crystal; system; method; remark; result
a-InGaZnO4; "O atom (bonded to 1 Ga and 3 Zn; 3.48 Å from the defect) at an O vacancy holding one H (charge +1; as H on metal; the missing O was bonded to 3 In and 1 Zn; nearest metals Zn at 2.1 Å, In at 2.1 Å, In at 2.6 Å, In at 2.8 Å and Ga at 3.0 Å)"; LAK on r2SCAN geometries; "such values missed their lab check; a learned potential made the glass; the structure isn't a minimum in HSE06"; oxygen-17 quadrupolar coupling C_Q 2.57 MHz
amorphous oxide with a metal composition of In:Ga:Zn = 2:1:2; "O atom (bonded to 3 Zn; 3.46 Å from the defect) at an O vacancy holding one H (charge +1; as H on metal; the missing O was bonded to 2 In and 2 Zn; nearest metals In at 2.1 Å, In at 2.3 Å, Zn at 2.5 Å, Zn at 3.1 Å and In at 3.7 Å)"; r2SCAN; "such values missed their lab check; a learned potential made the glass"; "oxygen-17 quadrupolar coupling C_Q 4.31 MHz; quadrupolar asymmetry parameter η_Q 0.52"
amorphous oxide with a metal composition of In:Ga:Zn = 2:1:1; "O atom (bonded to 2 In and 1 Zn; 3.03 Å from the defect) at an O vacancy holding one H (charge -1; as H on metal; the missing O was bonded to 4 In; nearest metals In at 1.9 Å, In at 2.4 Å, In at 2.7 Å, In at 2.9 Å and In at 3.5 Å)"; HSE06 on r2SCAN geometries; "such values missed their lab check; a learned potential made the glass; it may ionize in a larger cell; metals trap two of the electrons, and in HSE06 such forms are almost never as stable as charge +1"; oxygen-17 quadrupolar coupling C_Q 4.93 MHz
amorphous oxide with a metal composition of In:Ga:Zn = 10:1:1; "O atom (bonded to 3 In; to 4 In without the defect; 1.78 Å from the defect) at an O vacancy (charge +2; the missing O was bonded to 3 In; nearest metals In at 1.9 Å, In at 2.2 Å, In at 2.6 Å, In at 3.5 Å and In at 3.7 Å)"; LAK on r2SCAN geometries; "such values missed their lab check; a learned potential made the glass; the structure isn't a minimum in HSE06; includes a lasting rearrangement of the glass"; oxygen-17 quadrupolar coupling C_Q 4.09 MHz
amorphous In-Zn-O with In:Zn = 1:3; "O atom (bonded to 3 Zn; 3.72 Å from the defect) at interstitial H (charge -1; as a hydroxyl; nearest metals Zn at 2.4 Å, Zn at 2.4 Å, In at 2.5 Å, In at 2.6 Å and Zn at 3.4 Å)"; r2SCAN; "such values missed their lab check; a learned potential made the glass; it may ionize in a larger cell; metals trap two of the electrons, and in HSE06 such forms are almost never as stable as charge +1; the sign means little, as η is near 1"; "oxygen-17 quadrupolar coupling C_Q 3.14 MHz; quadrupolar asymmetry parameter η_Q 1"
amorphous oxide with a metal composition of In:Ga:Zn = 1:1:2; "O atom (bonded to 1 In, 1 Ga and 2 Zn; 3.21 Å from the defect) at interstitial H (charge -1; as a hydroxyl; nearest metals Zn at 2.5 Å, Zn at 2.6 Å, Ga at 2.9 Å, In at 3.4 Å and Ga at 3.5 Å)"; HSE06 on r2SCAN geometries; "such values missed their lab check; a learned potential made the glass; metals trap two of the electrons, and in HSE06 such forms are almost never as stable as charge +1"; oxygen-17 quadrupolar coupling C_Q 3.02 MHz
amorphous oxide with a metal composition of In:Ga:Zn = 4:2:3; "O atom (bonded to 2 In and 2 Zn; 2.72 Å from the defect) at an O vacancy holding two H (charge +2; as one H on metal and a hydroxyl; the missing O was bonded to 3 In and 1 Zn; nearest metals In at 2.0 Å, Zn at 2.1 Å, In at 2.3 Å, In at 2.7 Å and Ga at 3.1 Å)"; LAK on r2SCAN geometries; "such values missed their lab check; a learned potential made the glass"; oxygen-17 quadrupolar coupling C_Q 2.59 MHz
amorphous oxide with a metal composition of In:Ga:Zn = 5:1:3; O atom (bonded to 3 In and 1 Zn at 2.00 to 2.22 Å), defect-free, quenched sample 2; r2SCAN with semicore states; "such values missed their lab check; a learned potential made the glass; the sign means little, as η is near 1"; oxygen-17 quadrupolar coupling C_Q -2.28 MHz
amorphous oxide with a metal composition of In:Ga:Zn = 5:1:6; "O atom (bonded to 1 Ga and 2 Zn; to 1 In, 1 Ga and 2 Zn without the defect; 3.75 Å from the defect) at an O vacancy holding one H (charge -1; as H on metal; the missing O was bonded to 2 In and 2 Zn; nearest metals Zn at 2.0 Å, Zn at 2.1 Å, In at 2.1 Å, In at 2.3 Å and In at 3.7 Å)"; LAK on r2SCAN geometries; "such values missed their lab check; a learned potential made the glass; metals trap two of the electrons, and in HSE06 such forms are almost never as stable as charge +1; includes a lasting rearrangement of the glass"; oxygen-17 quadrupolar coupling C_Q 4.09 MHz
amorphous Ga-Zn-O with Ga:Zn = 5:1; "O atom (bonded to 3 Ga; 2.83 Å from the defect) at interstitial H (charge -1; as a hydroxyl; nearest metals Zn at 2.4 Å, Ga at 2.4 Å, Ga at 2.9 Å, Ga at 3.1 Å and Ga at 3.6 Å)"; r2SCAN; "such values missed their lab check; a learned potential made the glass; metals trap two of the electrons, and in HSE06 such forms are almost never as stable as charge +1; includes a lasting rearrangement of the glass"; "oxygen-17 quadrupolar coupling C_Q 5.84 MHz; quadrupolar asymmetry parameter η_Q 0.22"
amorphous In-Ga oxide (In:Ga = 1:1); "O atom (bonded to 1 In and 2 Ga; 3.14 Å from the defect) at an O vacancy (charge +2; the missing O was bonded to 2 In and 1 Ga; nearest metals In at 2.1 Å, In at 2.7 Å, Ga at 3.0 Å, Ga at 3.1 Å and Ga at 3.2 Å)"; r2SCAN; "such values missed their lab check; a learned potential made the glass; includes a lasting rearrangement of the glass"; "oxygen-17 quadrupolar coupling C_Q -4.98 MHz; quadrupolar asymmetry parameter η_Q 0.81"
amorphous oxide with a metal composition of In:Ga:Zn = 1:3:6; "O atom (bonded to 2 Ga and 2 Zn; to 1 Ga and 2 Zn without the defect; 3.56 Å from the defect) at interstitial H (charge +1; as a hydroxyl; nearest metals Zn at 2.4 Å, Zn at 2.5 Å, Zn at 2.6 Å, Zn at 2.8 Å and Zn at 2.9 Å)"; r2SCAN; "such values missed their lab check; a learned potential made the glass; includes a lasting rearrangement of the glass"; "oxygen-17 quadrupolar coupling C_Q -3.12 MHz; quadrupolar asymmetry parameter η_Q 0.32"
amorphous In-Zn-O with In:Zn = 1:5; "O atom (bonded to 1 In and 3 Zn; 2.85 Å from the defect) at interstitial H (charge -1; as H on metal; nearest metals Zn at 1.6 Å, Zn at 1.9 Å, Zn at 2.4 Å, Zn at 2.4 Å and Zn at 2.9 Å)"; LAK on r2SCAN geometries; "such values missed their lab check; a learned potential made the glass; usually not the lowest form at this charge"; oxygen-17 quadrupolar coupling C_Q -2.63 MHz
amorphous oxide with a metal composition of In:Ga:Zn = 1:3:2; "O atom (bonded to 1 In, 1 Ga and 2 Zn; 2.65 Å from the defect) at interstitial H (charge -1; as H on metal; nearest metals Ga at 1.6 Å, Zn at 2.0 Å, Ga at 2.6 Å, Ga at 2.9 Å and Ga at 3.0 Å)"; HSE06 on r2SCAN geometries; "such values missed their lab check; a learned potential made the glass; usually not the lowest form at this charge"; oxygen-17 quadrupolar coupling C_Q -3.33 MHz
a-In2O3; "O atom (bonded to 4 In; 2.75 Å from the defect) at interstitial H (charge -1; as H on metal; nearest metals In at 1.8 Å, In at 1.9 Å, In at 2.8 Å, In at 2.9 Å and In at 3.5 Å)"; r2SCAN; "such values missed their lab check; a learned potential made the glass; usually not the lowest form at this charge"; "oxygen-17 quadrupolar coupling C_Q -1.33 MHz; quadrupolar asymmetry parameter η_Q 0.20"
amorphous oxide with a metal composition of In:Ga:Zn = 3:1:2; "O atom (bonded to 4 In; 2.81 Å from the defect) at an O vacancy (charge +2; the missing O was bonded to 3 In and 1 Zn; nearest metals In at 2.4 Å, In at 2.5 Å, In at 2.6 Å, Zn at 2.8 Å and In at 3.5 Å)"; HSE06 on r2SCAN geometries; "such values missed their lab check; a learned potential made the glass"; oxygen-17 quadrupolar coupling C_Q 3.10 MHz